DFT results

N dangling bond (backed by two Si) near the interface of nitrided SiO2 on Si0.75Ge0.25(110) strained to Si, 0.3 Å into the amorphous SiO2 from interface 2, total charge 0, reaction: N-H → bare N + H in a nearby bond by RPBE (remark: one path at one site in one model; the bonds that change differ from those named; not checked against measurements) => barrier for the forward reaction 2.91 eV, energy of the transition state relative to the final state 2.31 eV, reaction energy (negative = exothermic) 0.60 eV
an N vacancy near the interface of Si3N4 on the polar faces of GaN, 6.0 Å into the GaN from interface 2, the N face, (000-1), of GaN against Si3N4, total charge +2, reaction: H in the N vacancy → the vacancy + H on a nearby anion by HISS (remark: one path at one site in one model; not checked against measurements) => barrier for the forward reaction 2.57 eV
Si dangling bond back-bonded to two N and one O near the Si2N2O/Si(001) interface, 3.4 Å into the amorphous Si2N2O from interface 2, total charge 0, reaction: Si-H + HF → Si-F + H2 by r2SCAN+rVV10 (remark: one path at one site in one model; the reactants have a lower arrangement; not checked against measurements) => barrier for the forward reaction 1.39 eV, reaction energy (negative = exothermic) -0.79 eV
an N dangling bond (backed by three Ga) near the interface of SiO2 on the polar faces of GaN, 0.8 Å into the GaN from interface 2, the N face, (000-1), of GaN against SiO2, total charge 0, reaction: N• + H2 → N-H + H by RPBE (remark: one path at one site in one model; the reactants have a lower arrangement; no saddle lies above both ends; not checked against measurements) => barrier for the forward reaction 0.00 eV
regular Si-Si bond near the SiO2/Si0.5Ge0.5(001) interface with Si0.5Ge0.5 strained to Si, 1.6 Å into the Si0.5Ge0.5 from interface 1, total charge 0, reaction: among the atoms of Si-Si + H2O, a step that breaks Si-Si and O-H and forms Si-O, Si-H and Si-O by r2SCAN meta-GGA (remark: one path at one site in one model; a more direct path may be much lower; not checked against measurements) => barrier for the forward reaction 2.43 eV, energy of the transition state relative to the final state 2.16 eV
oxygen vacancy (V_O) close to the interface between amorphous La2O3 and amorphous SiO2, 1.8 Å into the amorphous La2O3 from interface 1, total charge +2, reaction: H in the O vacancy + H on a nearby anion → the vacancy + H2 by HISS (remark: one path at one site in one model; an end point may not be fully relaxed; may include a change elsewhere in the stack; not checked against measurements) => barrier for the forward reaction 0.74 eV, energy of the transition state relative to the final state 0.14 eV, reaction energy (negative = exothermic) 0.60 eV
ordinary bond between two As atoms in the near-interface region of Al2O3 on (001)-oriented, As-terminated In0.5Ga0.5As, 1.2 Å into the In0.5Ga0.5As from interface 2, the lower As-terminated (001) face of In0.5Ga0.5As against Al2O3, total charge 0, reaction: As-As + H2 → As-H + H-As by HSE06 hybrid DFT (remark: one path at one site in one model; a higher saddle may be missing; more than one step, with one saddle converged; not checked against measurements) => barrier for the forward reaction 0.89 eV, energy of the transition state relative to the final state 0.97 eV
near-interface Si dangling bond with three C neighbours in SiO2 on the polar 4H-SiC surfaces, 0.8 Å into the 4H-SiC from interface 1, the Si face, (0001), of 4H-SiC against SiO2, total charge 0, reaction: Si• + NH3 → Si-NH2 + H by r2SCAN+rVV10 (remark: one path at one site in one model; an end point may not be fully relaxed; more than one step, with one saddle converged; the path dips below its start; not checked against measurements) => barrier for the forward reaction 2.19 eV
a regular Al-O bond near the interface of amorphous Al2O3 on amorphous InGaZn4O7, 2.9 Å into the amorphous Al2O3 from interface 1, total charge 0, reaction: Al-O + H2O → Al-OH + H-O by RPBE (remark: one path at one site in one model; the bonds that change differ from those named; more than one step, with one saddle converged; not checked against measurements) => barrier for the forward reaction 1.12 eV, energy of the transition state relative to the final state 0.53 eV
dangling bond on a silicon atom with two Si and one O nearest neighbors, in the vicinity of the Al2O3/Si(001) interface, 0.6 Å into the Si from interface 2, the lower (001) face of Si against Al2O3, total charge 0, reaction: Si• + H2 → Si-H + H by r2SCAN meta-GGA (remark: one path at one site in one model; the released atom ends up bonded, not free; the same calculation in HSE06 missed its lab check) => barrier for the forward reaction 0.89 eV
non-defect Ga-O bond near the interface of a-InGa3Zn2O8 covered by a-HfO2, 1.6 Å into the amorphous InGa3Zn2O8 from interface 2, total charge 0, reaction: Ga-O + H2O → Ga-OH + H-O by HSE06 hybrid DFT (remark: one path at one site in one model; not checked against measurements) => barrier for the forward reaction 2.20 eV, energy of the transition state relative to the final state 2.00 eV, reaction energy (negative = exothermic) 0.20 eV
an O vacancy near the interface of monoclinic HfO2(001) on amorphous SiO2, 1.5 Å into the monoclinic HfO2 from interface 1, total charge +2, reaction: H in the O vacancy + H on a nearby anion → the vacancy + H2 by r2SCAN meta-GGA (remark: one path at one site in one model; not checked against measurements) => barrier for the forward reaction 1.54 eV, energy of the transition state relative to the final state 0.20 eV, reaction energy (negative = exothermic) 1.34 eV
Si(110)/SiO2 interface, Si dangling bond (backed by three Si, a centre of the Pb family) near the interface, 0.9 Å into the Si from interface 1, total charge 0, reaction: Si• + HF → Si-F + H by HISS (remark: one path at one site in one model; the released atom ends up bonded, not free; not checked against measurements) => barrier for the forward reaction 1.20 eV, energy of the transition state relative to the final state 1.29 eV, reaction energy (negative = exothermic) -0.09 eV
a Si dangling bond (backed by two Si and one O) near the interface of HfO2/SiO2 on Si(001), 0.5 Å into the Si from interface 4, the lower (001) face of Si against SiO2, total charge 0, reaction: Si-H + H′2 → Si-H′ + HH′ by HISS (remark: one path at one site in one model; the reactants have a lower arrangement; the same calculation in HSE06 missed its lab check) => barrier for the forward reaction 1.81 eV, reaction energy (negative = exothermic) -0.64 eV
a regular O atom near the interface of amorphous Al2O3 on amorphous InGaZnO4, 1.4 Å into the amorphous Al2O3 from interface 2, total charge +1, reaction: among the atoms of O-H, a step that breaks In-O, In-O, In-O, Zn-O, O-Al, O-H, Al-O and Al-O and forms In-O, In-O, In-O, O-Al, O-Al and O-H by HISS (remark: one path at one site in one model; a more direct path may be much lower; may include a change elsewhere in the stack; not checked against measurements) => barrier for the forward reaction 2.13 eV
oxygen vacancy (V_O) close to the interface between amorphous HfO2 and amorphous Al2O3, 0.9 Å into the amorphous Al2O3 from interface 1, total charge +1, reaction: H in the O vacancy → the vacancy + H on a nearby anion by r2SCAN meta-GGA (remark: one path at one site in one model; not checked against measurements) => barrier for the forward reaction 3.07 eV
oxygen vacancy (V_O) close to the interface between amorphous Al2O3 and amorphous SiO2, 2.6 Å into the amorphous Al2O3 from interface 1, total charge +1, reaction: H in the O vacancy → the vacancy + H on a nearby anion by HSE06 hybrid DFT (remark: one path at one site in one model; not checked against measurements) => barrier for the forward reaction 3.54 eV
S vacancy near the interface of amorphous SiO2 on one-layer MoS2, 1.5 Å into the monolayer MoS2 from interface 1, total charge +1, reaction: H in the S vacancy → the vacancy + H on a nearby anion by HISS (remark: one path at one site in one model; may include a change elsewhere in the stack; not checked against measurements) => barrier for the forward reaction 1.75 eV, energy of the transition state relative to the final state 1.40 eV, reaction energy (negative = exothermic) 0.35 eV
Si dangling bond (back-bonded to two Ge and one O) near the HfO2/SiO2/Si0.75Ge0.25(001) interface with Si0.75Ge0.25 strained to Si, 0.4 Å into the Si0.75Ge0.25 from interface 4, the lower (001) face of Si0.75Ge0.25 against SiO2, total charge 0, reaction: among the atoms of Si-H + HCl, a step that breaks Si-H, O-H and Hf-Cl and forms Si-Cl and H-H by r2SCAN+rVV10 (remark: one path at one site in one model; a more direct path may be much lower; not checked against measurements) => barrier for the forward reaction 2.06 eV
intact Ge–Ge bond close to the GeO2/Ge(001) interface, 1.1 Å into the Ge from interface 1, total charge +1, reaction: Ge-H-Ge → Ge-Ge + H on a nearby anion by HISS (remark: one path at one site in one model; more than one step, with one saddle converged; not checked against measurements) => barrier for the forward reaction 1.29 eV
oxygen vacancy (V_O) close to the interface between amorphous Al2O3 and amorphous In3GaZn2O8, 1.3 Å into the amorphous In3GaZn2O8 from interface 1, total charge +2, reaction: H in the O vacancy + H on a nearby anion → the vacancy + H2 by r2SCAN meta-GGA (remark: one path at one site in one model; not checked against measurements) => barrier for the forward reaction 1.15 eV, energy of the transition state relative to the final state 0.77 eV, reaction energy (negative = exothermic) 0.38 eV
oxygen vacancy (V_O) close to the interface between amorphous HfO2 and amorphous In3GaZn2O8, 5.1 Å into the amorphous HfO2 from interface 1, total charge +1, reaction: H in the O vacancy → the vacancy + H on a nearby anion by HSE06 hybrid DFT (remark: one path at one site in one model; may include a change elsewhere in the stack; not checked against measurements) => barrier for the forward reaction 2.64 eV
V_O near the interface of an amorphous Al2O3 layer on bixbyite In2O3(001), 4.7 Å into the bixbyite In2O3 from interface 1, total charge +2, reaction: H in the O vacancy + H on a nearby anion → the vacancy + H2 by HISS (remark: one path at one site in one model; the H2 is bound to the site; not checked against measurements) => barrier for the forward reaction 1.07 eV, energy of the transition state relative to the final state 0.07 eV, reaction energy (negative = exothermic) 1.00 eV
Si dangling bond (Ge, O, Si back bonds) near the interface in HfO2/SiO2/Si0.5Ge0.5(001) strained to match Si, 0.4 Å into the Si0.5Ge0.5 from interface 4, the lower (001) face of Si0.5Ge0.5 against SiO2, total charge +1, reaction: Si-H + H on an anion → bare Si + H2 by HSE06 hybrid DFT (remark: one path at one site in one model; the reactants have a lower arrangement; this method missed its lab check) => barrier for the forward reaction 0.90 eV, reaction energy (negative = exothermic) 0.23 eV
near-interface N-Si2 dangling bond in the Si3N4/Si(001) system, 3.3 Å into the amorphous Si3N4 from interface 1, total charge 0, reaction: N-H + H′2 → N-H′ + HH′ by HISS (remark: one path at one site in one model; not checked against measurements) => barrier for the forward reaction 3.23 eV, energy of the transition state relative to the final state 3.49 eV, reaction energy (negative = exothermic) -0.26 eV
regular Ga-O bond near the interface of amorphous Al2O3 on β-Ga2O3(-201), 1.8 Å into the β-Ga2O3 from interface 1, total charge 0, reaction: Ga-O + H2 → Ga-H + H-O by RPBE (remark: one path at one site in one model; an end point may not be fully relaxed; the reactants have a lower arrangement; not checked against measurements) => barrier for the forward reaction 1.20 eV
a Ga dangling bond (backed by three N) near the interface of Al2O3 on Al0.25Ga0.75N(0001), 0.9 Å into the Al0.25Ga0.75N from interface 1, the Ga face, (0001), of Al0.25Ga0.75N against Al2O3, total charge 0, reaction: Ga-H + H2O → Ga-OH + H2 by r2SCAN+rVV10 (remark: one path at one site in one model; not checked against measurements) => barrier for the forward reaction 0.77 eV
V_O near the interface of orthorhombic Hf0.5Zr0.5O2 with its (100) face on amorphous SiO2, 1.8 Å into the orthorhombic Hf0.5Zr0.5O2 from interface 2, total charge +1, reaction: H in the O vacancy → the vacancy + H on a nearby anion by r2SCAN meta-GGA (remark: one path at one site in one model; an end point may not be fully relaxed; the path dips below its start; not checked against measurements) => barrier for the forward reaction 2.16 eV, reaction energy (negative = exothermic) 1.28 eV
a Ga dangling bond (backed by two As and one O) near the interface of Al2O3 on Ga-terminated GaAs(001), 0.8 Å into the GaAs from interface 1, the upper cation-terminated (001) face of GaAs against Al2O3, total charge -1, reaction: Ga-H + H in a bond of the channel → bare Ga + H2 by HSE06 hybrid DFT (remark: one path at one site in one model; the H2 is bound to the site; an end point may not be fully relaxed; the path dips below its start; not checked against measurements) => barrier for the forward reaction 0.99 eV, reaction energy (negative = exothermic) 0.87 eV
a regular Zn-O bond near the interface of amorphous HfO2 on amorphous InGaZnO4, 0.4 Å into the amorphous HfO2 from interface 1, total charge 0, reaction: Zn-O + H2 → Zn-H + H-O by HISS (remark: one path at one site in one model; the reactants have a lower arrangement; not checked against measurements) => barrier for the forward reaction 0.90 eV
gallium dangling bond back-bonded to three nitrogen atoms near the interface of SiO2 on polar Al0.25Ga0.75N faces, 0.6 Å into the Al0.25Ga0.75N from interface 1, the metal face, (0001), of Al0.25Ga0.75N against SiO2, total charge 0, reaction: Ga• + H2O → Ga-OH + H by HSE06 hybrid DFT (remark: one path at one site in one model; the released atom ends up bonded, not free; an end point may not be fully relaxed; may include a change elsewhere in the stack; more than one step, with one saddle converged; the reactants have a lower arrangement; not checked against measurements) => barrier for the forward reaction 1.83 eV
an O vacancy near the interface of Hf0.5Zr0.5O2/SiO2 on Si(001), 1.7 Å into the amorphous Hf0.5Zr0.5O2 from interface 2, the first interface of SiO2 with Hf0.5Zr0.5O2, total charge +1, reaction: H in the O vacancy → the vacancy + H on a nearby anion by HSE06 hybrid DFT (remark: one path at one site in one model; not checked against measurements) => barrier for the forward reaction 2.01 eV, energy of the transition state relative to the final state 0.29 eV, reaction energy (negative = exothermic) 1.72 eV